CuCdAlTe3 (copper cadmium aluminum telluride) (space group #8) | PBEsol | softest optical mode frequency at q = 0 (negative if unstable): 39.90 1/cm | lattice thermal conductivity (κ_xx + κ_yy + κ_zz)/3 at 300 K: 6.132 W/mK | lattice thermal conductivity (κ_xx + κ_yy + κ_zz)/3 at 300 K with one isotope per element: 6.232 W/mK
ZrSe5 (zirconium selenide) (space group #63), ε_[001] = -2.4%, uniaxial | PET-OMAD-S+D3(BJ) (machine-learned potential) | softest optical mode frequency at q = 0 (negative if unstable): 30.79 1/cm
2H-CrS2, shear strain of +5.4% between the [11-20] and [0001] directions | rVV10 | softest optical mode frequency at q = 0 (negative if unstable): 15.77 1/cm
intermetallic HfNi4 (space group #87) | MACE-MPA-0 (machine-learned potential) | softest optical mode frequency at q = 0 (negative if unstable): 111.0 1/cm
PdAg3N (palladium silver nitride) (space group #221) | PBEsol | softest optical mode frequency at q = 0 (negative if unstable): 92.91 1/cm
YSc5AlN7 (yttrium scandium aluminum nitride) (space group #160), ε_[1-100] = -1%, uniaxial | r2SCAN | softest optical mode frequency at q = 0 (negative if unstable): 86.88 1/cm
Rh2ZnGe (space group P4/mmm) | r2SCAN | softest optical mode frequency at q = 0 (negative if unstable): 92.93 1/cm
RbLiZnO2 (rubidium lithium zinc oxide) (space group #119) | PBEsol | softest optical mode frequency at q = 0 (negative if unstable): 49.44 1/cm
alpha-Bi, biaxial ε_∥ = +1.6%, (11-20) plane | PBEsol | softest optical mode frequency at q = 0 (negative if unstable): 67.55 1/cm
Na2CdSnSe4 (space group I-4) | r2SCAN | softest optical mode frequency at q = 0 (negative if unstable): 46.03 1/cm | mean high-frequency relative permittivity: 4.807 | mean long-wavelength refractive index: 2.192
ordered Ge0.125Si0.875 (space group #8), biaxial ε_∥ = -1.6%, (001) plane | PET-OMAD-S (machine-learned potential) | softest optical mode frequency at q = 0 (negative if unstable): 79.96 1/cm
V3PtN (vanadium platinum nitride) (space group #221) | r2SCAN | softest optical mode frequency at q = 0 (negative if unstable): 149.5 1/cm